Formula  Space group  Case  Functional  Remark  Result
O adatoms on the Ni-terminated (100) surface of δ-Ni2Si (axes b < a < c)  -  supercell area of 1.05 nm²  rev-vdW-DF2  the surface itself rearranges; may be far too high, as forms that rebuild the surface were set aside  work function Φ at 12.4 nm⁻² 6.74 eV; average QTAIM (Bader) charge per adsorbate at 12.4 nm⁻² -1.36 e; work function Φ at 13.4 nm⁻² 7.05 eV; average QTAIM (Bader) charge per adsorbate at 13.4 nm⁻² -1.35 e
PtSi  Pnma  free-standing 0.6 nm thick (001) film, 8 atomic layers, both faces Si-terminated and cut 0.66 Å above the next Pt layer  PBEsol on rescaled r2SCAN geometries  this method missed its lab check on elements' work functions  Φ 4.74 eV
overlayer of SiF on Si-terminated C54-phase TiSi2(111)  -  supercell area of 1.36 nm²  rev-vdW-DF2  the surface itself rearranges  work function Φ at 11.7 nm⁻² 6.58 eV; average QTAIM (Bader) charge per adsorbate at 11.7 nm⁻² -0.09 e
an adlayer of atomic F on Al-terminated RuAl(100)  -  1.07 nm² cell  rev-vdW-DF2  the surface itself rearranges  work function Φ at 11.2 nm⁻² 6.30 eV; average QTAIM (Bader) charge per adsorbate at 11.2 nm⁻² -0.91 e; work function Φ at 13.0 nm⁻² 6.66 eV; average QTAIM (Bader) charge per adsorbate at 13.0 nm⁻² -0.89 e; work function Φ at 14.9 nm⁻² 6.12 eV; average QTAIM (Bader) charge per adsorbate at 14.9 nm⁻² -0.90 e
Ru  P63/mmc  free-standing 1.07 nm thick (0001) film, 5 atomic layers, with 7.9 N atoms/nm² adsorbed in an ordered layer on the top face  r2SCAN  this method missed its lab check on elements' work functions  WF (avg. of top and bottom faces) 5.48 eV
PtAl  P213  substrate-free layer, 1.13 nm thick, parallel to the (111) plane, 16-atomic-layer slab, asymmetrically terminated, top ending in Pt and truncated 0.87 Å above the next Al layer  r2SCAN  this method missed its lab check on elements' work functions  WF (avg. of top and bottom faces) 4.73 eV
tungsten film strained to the in-plane lattice constant of bare, tantalum-terminated θ-TaN(0001)  -  3-layer film  r2SCAN+rVV10  the slab's magnetism may be an artefact  surface work function 4.68 eV; shortest interfacial bond length to substrate Ta 2.74 Å; QTAIM (Bader) charge per atom of the first layer -0.21 e; absolute Hirshfeld spin moment per atom of the top layer 0.00 μB; top-layer d-band center, ε_d − E_F 0.02 eV
fully strained (unrelaxed in-plane) epitaxial Ir layer on Au(110)  -  2-layer film  r2SCAN+rVV10  two layers have merged into one denser, buckled layer  surface work function 5.70 eV; shortest interfacial bond length to substrate Au 2.85 Å; QTAIM (Bader) charge per atom of the first layer -0.02 e; absolute Hirshfeld spin moment per atom of the top layer 0.00 μB; top-layer d-band center, ε_d − E_F -1.92 eV
one Cu atom adsorbed on 2% biaxially tensile-strained free-standing pristine graphene  -  adsorption geometry, 72-atom sheet under periodic boundary conditions  r2SCAN+rVV10  -  work function on the side with the atom 4.34 eV
H-covered Ir(111) at a coverage of 11.8 H atoms/nm², starting from the clean surface  -  0.76 nm² supercell  r2SCAN+rVV10  this method missed its lab check on level shifts  surface work function 5.29 eV; work function shift with respect to the unmodified surface -0.36 eV
TiN(100) slab, initially bare, with Cl surface coverage of 5.6 atoms per square nanometre  -  0.71 nm² supercell  RPBE//r2SCAN+rVV10  -  surface work function 5.72 eV; work function shift with respect to the unmodified surface 3.09 eV
CoSi2  Fm-3m  free-standing 1.77 nm thick (100) film, 13 atomic layers, both faces Si-terminated  PBEsol on rescaled r2SCAN geometries  this method missed its lab check on elements' work functions  Φ 4.79 eV
Si-terminated hexagonal MoSi2(10-11) with an adsorbed layer of NH  -  supercell area of 1.07 nm²  rev-vdW-DF2  the surface itself rearranges; at best metastable in rev-vdW-DF2  work function Φ at 18.7 nm⁻² 2.63 eV; average QTAIM (Bader) charge per adsorbate at 18.7 nm⁻² -1.47 e
I-covered Cu(111) at a coverage of 6.1 I atoms/nm², starting from the clean surface  -  0.66 nm² supercell  RPBE//r2SCAN+rVV10  r2SCAN+rVV10 missed its lab check on level shifts  surface work function 4.46 eV; work function shift with respect to the unmodified surface -0.20 eV
C2H5 adlayer on the Al/Co-terminated CoAl(110) surface  -  supercell area of 0.91 nm²  rev-vdW-DF2  -  work function Φ at 7.7 nm⁻² 3.56 eV; average QTAIM (Bader) charge per adsorbate at 7.7 nm⁻² -0.52 e; work function Φ at 8.8 nm⁻² 3.96 eV; average QTAIM (Bader) charge per adsorbate at 8.8 nm⁻² -0.56 e
ZrN (zirconium nitride)  Fm-3m  substrate-free layer, 0.92 nm thick, parallel to the (100) plane, thickness of 4 atomic planes  RPBE on rescaled r2SCAN geometries  this method missed its lab check on elements' work functions  Φ 1.97 eV
NH adlayer on the Al/Ir-terminated IrAl(110) surface  -  supercell area of 1.02 nm²  rev-vdW-DF2  the surface itself rearranges  work function Φ at 13.7 nm⁻² 3.79 eV; average QTAIM (Bader) charge per adsorbate at 13.7 nm⁻² -1.17 e
bare Al(110)  -  0.90 nm² cell  rev-vdW-DF2//r2SCAN+rVV10  -  surface work function 4.26 eV
an adlayer of CHC on Ru/Si-terminated CsCl-type RuSi(110)  -  0.97 nm² cell  rev-vdW-DF2  the surface itself rearranges  work function Φ at 11.3 nm⁻² 3.61 eV; average QTAIM (Bader) charge per adsorbate at 11.3 nm⁻² -0.83 e
atomic niobium adsorbed as a layer on Si-terminated NbSi2(10-12)  -  supercell area of 1.53 nm²  rev-vdW-DF2  the surface itself rearranges; lies above a mixture of thinner and denser layers in rev-vdW-DF2; may be far too high, as forms that rebuild the surface were set aside  work function Φ at 14.3 nm⁻² 3.98 eV; average QTAIM (Bader) charge per adsorbate at 14.3 nm⁻² 0.29 e
fully strained (unrelaxed in-plane) epitaxial Rh layer on Au(111)  -  film thickness 1 ML  r2SCAN+rVV10  -  surface work function 5.37 eV; shortest interfacial bond length to substrate Au 2.77 Å; QTAIM (Bader) charge per atom of the first layer 0.05 e; absolute Hirshfeld spin moment per atom of the top layer 1.19 μB; top-layer d-band center, ε_d − E_F -1.39 eV
silver film strained to the in-plane lattice constant of bare, tantalum-terminated θ-TaN(0001)  -  film thickness 1 ML  r2SCAN+rVV10  the slab's magnetism may be an artefact  surface work function 4.52 eV; shortest interfacial bond length to substrate Ta 2.90 Å; QTAIM (Bader) charge per atom of the first layer -0.29 e; absolute Hirshfeld spin moment per atom of the top layer 0.10 μB; top-layer d-band center, ε_d − E_F -4.60 eV
Me-amd overlayer on the Co(0001) surface  -  1.33 nm² cell, Me-amd: N,N'-dimethylacetamidinate  rev-vdW-DF2  -  work function Φ at 3.0 nm⁻² 2.73 eV; average QTAIM (Bader) charge per adsorbate at 3.0 nm⁻² -0.54 e; work function Φ at 3.8 nm⁻² 2.68 eV; average QTAIM (Bader) charge per adsorbate at 3.8 nm⁻² -0.53 e
fully strained (unrelaxed in-plane) epitaxial Au layer on Ag(110)  -  2-layer film  r2SCAN+rVV10  -  surface work function 4.96 eV; shortest interfacial bond length to substrate Ag 2.91 Å; QTAIM (Bader) charge per atom of the first layer -0.12 e; absolute Hirshfeld spin moment per atom of the top layer 0.00 μB; top-layer d-band center, ε_d − E_F -3.53 eV